formula	symmetry	functional	electron effective mass m* [m0]
Na₆O₂S	P3̄1m, #162	DFT-LDA	0.28
MgCu2Ga2S5	Cm	r2SCAN meta-GGA	0.21
Y₂ScInN₄	Pmm2, #25	DFT (PBEsol)	0.27
Sr2SF2	P-3m1	WC	0.45
Fr4Na4TeSe3	I4mm	DFT (PBEsol)	0.19
ZrTiPtS6	P3m1	r²SCAN+D3(BJ)	0.92
CsIBr₂	P6₃/mmc, #194	DFT-LDA	0.99
In₂GaAlSb₄	Amm2, #38	HISS	0.07